Simulation summary

Calculations on InHgTlBr6 (P312) with r2SCAN yield a bulk modulus of 17 GPa.

Calculations on ordered InSe0.5S0.5 (Pmn21) with MACE-MPA-0+D3(BJ) (machine-learned potential) yield a bulk modulus of 29 GPa.

With PBEsol, we obtain for Sn2HfGeO8 (Immm) a bulk modulus of 203 GPa.

Calculations on ordered Mg0.75Zn0.25Se0.125S0.625Te0.25 (Fmm2) with SevenNet-0 (machine-learned potential) yield a bulk modulus of 46 GPa.